crystal	space group	theory	remark	Cs$_2$PdI$_2$Br$_4$–Na$_2$PdI$_2$Br$_4$ mixing energy (I4/mmm endmembers as reference) [meV/atom]
CsNaPdI2Br4	I-4m2	DFT-PBEsol	doubtful: the cell and its end members may not have kept one structure	6.197